DFT results

NaScVBr6 (P-31c) was studied in r2SCAN+U+rVV10 shifted to the HSE06 gap, where its n_o(589 nm) equals 1.98 and its refractive index for 589 nm light polarised parallel to the c-axis equals 1.93.
Within r2SCAN+rVV10 shifted to the HSE06 gap, FrLuPo2 (No. 166) is found to have a n_o(589 nm) of 3.23 and a refractive index for 589 nm light polarised parallel to the c-axis of 3.18.
Within r2SCAN+rVV10 shifted to the HSE06 gap, C11H12O6 (No. 2) is found to have a principal refractive index at 589 nm (21° from b) of 1.55, an index of refraction at 29° to the a-axis for a wavelength of 589 nm of 1.81 and a refractive index at 27° from [001] at a wavelength of 589 nm of 1.96.
Within r2SCAN+U shifted to the HSE06 gap, V3O4F2 (No. 2) is found to have an index of refraction at 29° to the a-axis for a wavelength of 589 nm of 2.57, a principal refractive index at 589 nm (33° from b) of 3.17 and a refractive index at 22° from [001] at a wavelength of 589 nm of 3.19.
Within r2SCAN shifted to the HSE06 gap, BaNpO2(PO4)·H2O (No. 14) is found to have a refractive index along the b axis at 589 nm of 1.67, a n(589 nm, E ⊥ ab) of 1.69 and a refractive index n along [100] at λ = 589 nm of 1.84.
C28H26Mn2N4O10 (No. 2) was studied in r2SCAN+rVV10 shifted to the HSE06 gap, where its index of refraction at 25° to the a-axis for a wavelength of 589 nm equals 1.56, its refractive index at 29° from [001] at a wavelength of 589 nm equals 1.82 and its principal refractive index at 589 nm (46° from b) equals 1.94.
Rb2NaMg2H7 (No. 139) was studied in r2SCAN shifted to the HSE06 gap, where its n_o(589 nm) equals 1.80 and its refractive index for 589 nm light polarised parallel to the c-axis equals 1.79.
Within r2SCAN shifted to the HSE06 gap, Fr3Na(O2)4 (No. 121) is found to have a n_o(589 nm) of 1.60 and a refractive index for 589 nm light polarised parallel to the c-axis of 1.63.